Computed values

Crystal, System, Theory, Remark, O-projected weight of the valence band edge, Zr contribution to the conduction band minimum, Ba contribution to the conduction band minimum, O contribution to the conduction band minimum
BaZrO3 perovskite, "(001) film at -2% biaxial strain, space group I4/mcm", r²SCAN+rVV10, not checked against measurements, 0.97, 0.88, 0.07, 0.05